Simulation summary

## Hf3Se5Te3Zr (Pm), iodine substitutional on selenium (site 2 of 5), 1 in 10
PBE+D3(BJ) results
lattice parameter a: 6.542 Å
unit-cell parameter b: 3.790 Å
unit-cell parameter c: 12.83 Å
average bond length at the dopant site (3 nearest neighbors): 2.956 Å
volume change per atom: 1.740 %